WO(PO4)F in Cmcm by HSE06+D3 -> volume per atom 16 Å^3/atom
monoclinic ordered SiSe1.5S0.5 in C2 by r2SCAN+rVV10 -> magnetic moment 0.0 μ_B/atom